Compound & Space group & Method & Remark & net magnetization [Bohr magnetons per atom] \\
\hline
HoIrPb & P$\bar{6}$2m & r2SCAN & 4f moments left out & 0.0 \\
Y3InN & Pm-3m & r2SCAN & - & 0.0 \\